hydroxylated monoclinic HfO$_{2}$($\bar{1}$11) surface (2.3 terminal OH/nm², 2.3 bridging OH/nm²), surface O atom (bonded to 3 Hf, and to Zn of the adsorbate; 1.6 Å below the adsorbate-free surface's top heavy atom) beside intact adsorbed ZnEt2, surface coverage 0.76 nm⁻²
functional: HSE06 ΔSCF on r²SCAN+rVV10 geometries
remark: its lab check passed, but had no case like this
core-level O 1s binding energy (from the vacuum level of the adsorbate-free surface, calibrated to one measured line): 534.94 eV
core-level O 1s binding-energy shift (relative to the substrate's own line): -0.25 eV

dried amorphous SiO$_{2}$ surface with strained, exposed Si and a free OH density of 1.4 nm⁻², surface O atom (bonded to 2 Si, and to Hf of the adsorbate; 0.5 Å below the adsorbate-free surface's top heavy atom) beside intact adsorbed Hf(NEtMe)4, surface coverage 0.69 nm⁻²
functional: HSE06 ΔSCF on r²SCAN+rVV10 geometries
remark: its lab check passed, but had no case like this; one small patch, and a learned potential made the glass; the surface is metastable, as it has a lower form; at best metastable, as a reacted form is lower
core-level O 1s binding energy (from the vacuum level of the adsorbate-free surface, calibrated to one measured line): 537.33 eV
core-level O 1s binding-energy shift (relative to the substrate's own line): -0.83 eV

amorphous Al$_{2}$O$_{3}$ on an amorphous InGaZn$_{4}$O$_{7}$ substrate, mean line of the regular O atoms inside the amorphous Al2O3 in a stack
functional: PBEsol ΔSCF on HSE06 geometries
remark: one small model of the interface; includes this model's interface dipole
core-level O 1s binding energy (from the valence band maximum of amorphous InGaZn4O7, calibrated to one measured line): 529.57 eV

OH-terminated m-ZrO$_{2}$($\bar{1}$11) (4.5 bridging OH nm⁻²), surface O atom (bonded to O and 3 Zr; 2.7 Å below the adsorbate-free surface's top heavy atom) beside reacted XeF2 (split into Xe (with no bond to the surface) and 2 × F (on Zr)), surface coverage 0.75 nm⁻²
functional: HSE06 ΔSCF on r²SCAN+rVV10 geometries
remark: its lab check passed, but had no case like this; other products may be lower
core-level O 1s binding energy (from the vacuum level of the adsorbate-free surface, calibrated to one measured line): 536.82 eV
core-level O 1s binding-energy shift (relative to the substrate's own line): 2.19 eV

amorphous InGaZnO$_{4}$ surface at a coverage of 6.9 OH per nm², surface O atom (bonded to Ga and In; accepting an H bond from N; 0.4 Å below the adsorbate-free surface's top heavy atom) beside reacted Ta(NMe2)5 (turned into C10H31N5Ta (with H from the slab, on Ga and O)), surface coverage 0.86 nm⁻²
functional: HSE06 ΔSCF on r²SCAN+rVV10 geometries
remark: its lab check passed, but had no case like this; one small patch, and a learned potential made the glass; the surface is metastable, as it has a lower form; other products may be lower
core-level O 1s binding energy (from the vacuum level of the adsorbate-free surface, calibrated to one measured line): 534.23 eV
core-level O 1s binding-energy shift (relative to the substrate's own line): -0.30 eV

clean TiN(100), O atom (bonded to H and C; donating an H bond to N) of intact adsorbed acetic acid, surface coverage 0.86 nm⁻²
functional: RPBE ΔSCF on r²SCAN+rVV10 geometries
remark: its lab check passed, but had no case like this; the hole is probably overscreened in this small cell
core-level O 1s binding energy (from the Fermi level, calibrated to one measured line): 533.60 eV

Mo(110)-(2×1) with 0.5 ML of O in threefold hollow sites, surface O atom (bonded to 3 Mo, and to Ga of the adsorbate; 0.1 Å above the adsorbate-free surface's top heavy atom) beside intact adsorbed GaEt3, surface coverage 0.89 nm⁻²
functional: PBEsol ΔSCF on r²SCAN+rVV10 geometries
remark: its lab check passed, but had no case like this; at best metastable, as a reacted form is lower
core-level O 1s binding energy (from the Fermi level, calibrated to one measured line): 530.74 eV

hydroxylated α-Al2O3(0001), with 15.3 bridging OH per nm², surface O atom (bonded to 2 Al, and to Si of the adsorbate; accepting an H bond from O; 0.2 Å above the adsorbate-free surface's top heavy atom) beside the adsorbed product of the step O-H* + SiPh(OMe)3 → O-SiPh(OMe)2* + MeOH, coverage 0.73 per nm²
functional: r²SCAN ΔSCF on r²SCAN+rVV10 geometries
remark: its lab check passed, but had no case like this; the product may have lower forms
core-level O 1s binding energy (from the vacuum level of the adsorbate-free surface, calibrated to one measured line): 535.27 eV
core-level O 1s binding-energy shift (relative to the substrate's own line): 1.03 eV
initial-state part of the O 1s shift (relative to the substrate's own line): 0.81 eV
final-state (screening) part of the O 1s shift (relative to the substrate's own line): 0.22 eV

clean NiSi(010) (Pnma setting, b the shortest axis), O atom (bonded to C, and to Si of the surface; O-C 1.26 Å, O-surface Si 1.81 Å) of intact adsorbed Mo(CO)6, surface coverage 0.89 nm⁻²
functional: PBEsol ΔSCF on r²SCAN+rVV10 geometries
remark: its lab check passed, but had no case like this; the thin slab distorts; the surface is metastable, as it has a lower form; at best metastable, as a reacted form is lower; a bond of the surface opens
core-level O 1s binding energy (from the Fermi level, calibrated to one measured line): 532.56 eV

o-Hf$_{0.5}$Zr$_{0.5}$O$_{2}$ layer with a TiN(111) electrode on each side, O atom (bonded to 3 Ti at 2.18 to 2.25 Å and 2 Zr at 2.26 to 2.27 Å; 1.3 Å outside the electrode's outer plane that the polarization points towards) in a stack
functional: r²SCAN ΔSCF
remark: atoms' shifts narrowly missed their lab check; one small model of the interface; the stack's own moments are left out; the oxide's binding energies are probably too high
core-level O 1s binding energy (from the Fermi level, calibrated to one measured line): 531.45 eV

clean Si(100)-p(2×2) with buckled dimers, O atom (in OH; bonded to H, and to Si of the surface) of reacted acetylacetone (enol) (split into C5H7O (on Si) and OH (on Si)), surface coverage 0.85 nm⁻²
functional: PBEsol ΔSCF on r²SCAN+rVV10 geometries
remark: other products may be lower
core-level O 1s binding energy (from the vacuum level of the adsorbate-free surface, calibrated to one measured line): 537.00 eV

SiO2 on the polar faces of GaN, mean line of the regular O atoms inside the amorphous SiO2 in a stack
functional: PBEsol ΔSCF on HSE06 geometries
remark: one small model of the interface
core-level O 1s binding energy (from the valence band maximum of GaN, calibrated to one measured line): 530.56 eV

amorphous Ta2O5 between TiN(001) electrodes with 5.2 more O per nm², O atom (bonded to 2 Ta at 1.92 to 2.08 Å and 1 Ti at 2.59 Å; 2.4 Å into the amorphous Ta2O5 from the electrode's outer plane) in a stack
functional: PBEsol ΔSCF on r²SCAN geometries
remark: atoms' shifts narrowly missed their lab check; one small model of the interface; the oxide's binding energies are probably too high
core-level O 1s binding energy (from the Fermi level, calibrated to one measured line): 530.60 eV

clean rutile SnO$_{2}$(110), surface O atom (bonded to 3 Sn, and to Hf of the adsorbate; 1.3 Å below the adsorbate-free surface's top heavy atom) beside the adsorbed product of the step HfCl4 → HfCl3* + Cl*, surface coverage 0.78 nm⁻²
functional: r²SCAN ΔSCF on r²SCAN+rVV10 geometries
remark: its lab check passed, but had no case like this; the product may have lower forms
core-level O 1s binding energy (from the vacuum level of the adsorbate-free surface, calibrated to one measured line): 537.43 eV
core-level O 1s binding-energy shift (relative to the substrate's own line): 0.49 eV
initial-state part of the O 1s shift (relative to the substrate's own line): 0.59 eV
final-state (screening) part of the O 1s shift (relative to the substrate's own line): -0.10 eV